First-principles data

We ran PET-MAD-S 1.6 (machine-learned potential) on the (100) facet of tetrapalladium sulfide (Pd4S) [P-42_1c] (7.7 Å film) and found that its specific surface energy is 1.42 J/m^2.
We ran PBEsol on the (111) surface of Cs2GeCl6 [Fm-3m] (17.7 Å film) and found that its specific surface energy is 0.07 J/m^2.
We ran PBEsol on the (110) surface of Ta [Im-3m] (7.0 Å film) (remark: doubtful: it includes the strain energy of another functional's geometry) and found that its specific surface energy is 2.62 J/m^2. In the lab, Ta (Im-3m) shows a mean surface energy of 2.5 J/m² (at the melting point).
We ran r2SCAN on the (010) surface of ScAlN2 [Cm] (15.2 Å film) and found that its specific surface energy is 1.80 J/m^2.
When the (010) facet of Al3Cu2 [C2/m] (13.1 Å film) is calculated with PET-MAD-S 1.6 (machine-learned potential), the specific surface energy is 1.29 J/m^2.
We ran LDA on the (010) facet of Al2GaP2As [Imm2] (9.8 Å film) (remark: doubtful: it includes the strain energy of another functional's geometry) and found that its specific surface energy is 0.99 J/m^2.
When the (100) facet of Co2CeSi2 [I4/mmm] (3.9 Å film) is calculated with PET-OMat-S (machine-learned potential), the specific surface energy is 1.62 J/m^2.
When the (10-10) surface of Al2InGa3Sb6 [P31m] (6.6 Å film) is calculated with r2SCAN, the specific surface energy is 0.54 J/m^2.
We ran PBE on the (11-20) facet of θ-tantalum mononitride (5.9 Å film) (remark: doubtful: it includes the strain energy of another functional's geometry) and found that its specific surface energy is 3.10 J/m^2.
We ran PBEsol on the (101) facet of tetrataenite (FeNi) (4.1 Å film) (remark: doubtful: it includes the strain energy of another functional's geometry) and found that its specific surface energy is 2.77 J/m^2.
We ran PBE on the (010) facet of CuCoSi2 [Pmn2_1] (15.5 Å film) (remark: doubtful: it includes the strain energy of another functional's geometry) and found that its specific surface energy is 1.76 J/m^2.
When the (001) facet of Ti4ZrN5 [I4/m] (4.3 Å film) is calculated with PBEsol (remark: doubtful: it includes the strain energy of another functional's geometry), the specific surface energy is 1.57 J/m^2.
When the (110) facet of L21 AlAu2Mn (4.5 Å film) is calculated with PW91 (remark: doubtful: it includes the strain energy of another functional's geometry), the specific surface energy is 1.14 J/m^2.
When the (110) facet of WHf [Pm-3m] (9.3 Å film) is calculated with LDA (remark: doubtful: it includes the strain energy of another functional's geometry), the specific surface energy is 2.36 J/m^2.
We ran PET-OMAD-S (machine-learned potential) on the (11-20) facet of Ca2SeTe [R-3m] (6.5 Å film) and found that its specific surface energy is 0.76 J/m^2.
We ran PBEsol on the (11-20) facet of NbTaHfC3 [P3m1] (9.5 Å film) and found that its specific surface energy is 3.65 J/m^2.
When the (100) facet of Al2GaRu2Pt [Cmmm] (6.4 Å film) is calculated with PBEsol (remark: doubtful: it includes the strain energy of another functional's geometry), the specific surface energy is 2.25 J/m^2.
We ran PET-OMAD-S (machine-learned potential) on the (010) facet of PdTiSi2 [Pmc2_1] (14.3 Å film) and found that its specific surface energy is 1.46 J/m^2.
When the (110) facet of Al2CuIr [Cmme] (6.5 Å film) is calculated with r2SCAN+SOC (remark: doubtful: it includes the strain energy of another functional's geometry), the specific surface energy is 1.80 J/m^2.
We ran PBE on the (001) facet of rock-salt niobium monocarbide (9.0 Å film) and found that its specific surface energy is 1.42 J/m^2. Experiment gives NbC (Fm-3m) a mean surface energy of 2.35 J/m².
We ran PBEsol on the (10-10) facet of wurtzite magnesia [P6_3mc] (11.4 Å film) and found that its specific surface energy is 1.41 J/m^2. When MgO (Fm-3m) is measured, the surface energy is 1.2 J/m² (single crystal, solid-vapour).
When the (001) facet of rhodium germanide (RhGe) [Pnma] (6.5 Å film) is calculated with r2SCAN+SOC (remark: doubtful: it includes the strain energy of another functional's geometry), the specific surface energy is 1.69 J/m^2.
When the (100) surface of RuCuAl4 [I422] (9.0 Å film) is calculated with PET-OMat-S (machine-learned potential), the specific surface energy is 1.56 J/m^2.
We ran revPBE on the (010) facet of Ni2GeSi [Pmc2_1] (11.5 Å film) (remark: doubtful: it includes the strain energy of another functional's geometry) and found that its specific surface energy is 1.89 J/m^2.